First-principles data

Crystal	System	Method	Remark	Isotropic hyperfine constant a(²⁹Si) [MHz]	A_dip(²⁹Si) (A∥ = A_iso + 2A_dip) [MHz]
β-carborundum	point defect Sc(Si), 3C polytype, charge 0, spin 1/2, about C3v symmetry, nucleus: Si with 4 C at 1.87 to 1.88 Å, 1.87 Å from the atom with the most spin, mean of 3 alike	r²SCAN on HSE06 geometries	the isotropic part lacks core polarization	23.4	1.03